wurtzite-structure ZnO containing 4.17 at.% lithium and 4.17 at.% boron relative to total cations, zero stress, one Zn44Li2B2O48 special quasirandom structure (SQS) / DFT (r2SCAN) (remark: not checked against measurements) / stiffened longitudinal acoustic velocity along c 6.50 km/s
wurtzite-structure GaN containing 8.33 at.% calcium and 8.33 at.% zirconium relative to total cations, (0001) film, +2% epitaxial strain, one Ga40Ca4Zr4N48 SQS supercell / r²SCAN+rVV10 (remark: not checked against measurements) / stiffened longitudinal acoustic velocity along c 7.12 km/s